DFT results

According to PBEsol, the band of the torsion of OH bonded to Si (one mode per cell) at the reacting site after the step Zn-O-H* + Hf(NMe2)4 → Zn-O-Hf(NMe2)3* + HNMe2 (earlier: ZnMe2 binds at O-H and loses Me as CH4, then H2O replaces the grafted group's Me with OH, releasing CH4) on hydroxylated α-cristobalite SiO$_2$(101) (single silanols, 4.9 OH/nm²) (1.6 nm² surface cell) (remark: not checked against measurements; the product may have lower forms; rough, from few k-points) has an infrared intensity (per cell, summed over both in-plane directions) of 28 km/mol.